Calculated properties

Formula & Symmetry & System & Theory & Remark & Result \\
\hline
Ca$_{2}$PdH$_{4}$(100) surface & I4/mmm & 7.0 Å thick & DFT (PBEsol) & - & ionization potential 3.3 eV \\
FeCoNi$_{2}$ & P4/mmm & neutral vacant cobalt site, supercell of 32 atoms & PBEsol+DMFT & - & largest lasting moment of a d shell in the paramagnet 2.478 μB; largest instantaneous moment of a d shell 2.724 μB \\
NbVMo$_{2}$B$_{4}$(010) surface & Amm2 & 7.9 Å thick & r²SCAN+SOC & - & work function 4.2 eV \\
TaMo4S6Se4 & Cm & - & rVV10 & - & density of states within about 0.4 eV of the Fermi level 0.275 states/eV per atom \\
ordered Cs$_{2}$PdTe$_{1.5}$Se$_{0.5}$ & Pm & - & HSE06 hybrid DFT & - & volume 37 Å³/atom \\
TaNb$_{2}$Mo$_{9}$ & Immm & - & optB88-vdW & doubtful: it includes the strain energy of another functional's geometry & formation energy -0.1 eV/atom \\
CrTi$_{2}$ZrN$_{4}$ & P4/mmm & neutral antisite titanium on the zirconium sublattice, supercell of 32 atoms & HSE12s & doubtful & net spin moment of the cell 9.124 μB \\
ZrGe(010) surface & Cmcm & 10.1 Å thick & HSE06 hybrid DFT & doubtful: it includes the strain energy of another functional's geometry & surface energy 1.5 J/m2 \\
Hf$_{6}$PdCu & C2/m & silver-for-copper substitution, site fraction 1/4 & HISS & - & density of states within about 0.4 eV of the Fermi level 0.732 states/eV per atom \\
Al$_{2}$B$_{5}$N$_{7}$ & Cm & neutral vacant boron site (site 1 of 3), supercell of 42 atoms & rVV10 & - & mean outward shift of the defect site's first shell of neighbours 0.175 Å; largest shift of a host atom 0.292 Å \\
Sn$_{2}$O$_{3}$ & R$\bar{3}$ & - & MACE-MPA-0 (machine-learned potential) & doubtful: it includes the strain energy of another functional's geometry & formation energy -1.6 eV/atom \\
Pb$_{2}$SO$_{4}$F$_{2}$(001) surface & C2/c & 4.1 Å thick & DFT (PBEsol) & - & electron affinity 1.9 eV \\
Hf$_{4}$IrAs(101) surface & P4/mcc & 8.4 Å thick & DFT-LDA & doubtful: it includes the strain energy of another functional's geometry & surface energy 2.1 J/m2 \\
CuAl2-type Ta$_{2}$Ni & I4/mcm & - & BEEF-vdW & - & density of states within about 0.4 eV of the Fermi level 0.938 states/eV per atom \\
K3Na3AsP2H3 & R3 & - & BLYP & - & electron effective mass 0.24 m_e \\
ordered Sb$_{2}$Se$_{0.5}$Te$_{2.5}$ & R3m & arsenic-for-tellurium substitution (site 2 of 5), 6.67% As doping & r²SCAN+D3(BJ) & - & lattice constant a 4.215 Å; lattice constant c 60.32 Å; mean distance from the doped site to its 3 nearest neighbours 2.738 Å; change in volume per atom -2.217 % \\